a-HfAlOxNy (Hf:Al = 67:33, O:N = 86:14) / r2SCAN with HSE06's shift (remark: a learned potential made the glass) / computed Tauc band gap: 4.41 eV / refractive index n at λ = 633 nm: 2.077
amorphous Si91Al9 oxynitride with 45% N / r2SCAN meta-GGA (remark: a learned potential made the glass) / low-frequency dielectric constant: 5.84
amorphous Si60Al40 oxynitride with 60% N / r2SCAN+rVV10 (remark: a learned potential made the glass) / density: 2.949 g/cm3 / modulus of elasticity: 185 GPa / mean number of nearest neighbours around a cation: 4.10 / mean bond length ⟨d⟩: 1.769 Å / formation energy E_f: -1.85 eV per atom
a-SiZrLaOxNy (Si:Zr:La = 66:19:15, O:N = 69:31) / r2SCAN meta-GGA (remark: a learned potential made the glass) / low-frequency dielectric constant: 11.8
a-Hf0.54Ti0.35Ta0.11O2.055 / r2SCAN with HSE06's shift (remark: a learned potential made the glass) / computed Tauc band gap: 4.27 eV / refractive index n at λ = 633 nm: 2.210
a-SiCaSrBOxNy (Si:Ca:Sr:B = 54:20:16:10, O:N = 72:28) / r2SCAN+rVV10 (remark: a learned potential made the glass) / mean bond length ⟨d⟩: 2.080 Å / formation energy E_f: -2.55 eV per atom
amorphous Al34Y34Si32 oxynitride with 31% N / r2SCAN+rVV10 (remark: a learned potential made the glass) / density: 3.774 g/cm3 / modulus of elasticity: 123 GPa / mean number of nearest neighbours around a cation: 4.83 / mean bond length ⟨d⟩: 2.014 Å / formation energy E_f: -2.73 eV per atom
amorphous Ge38S38Te24 / r2SCAN+rVV10 (remark: a learned potential made the glass) / density: 4.083 g/cm3 / modulus of elasticity: 24.1 GPa / mean coordination number: 2.74 / mean bond length ⟨d⟩: 2.414 Å / formation energy E_f: -0.135 eV per atom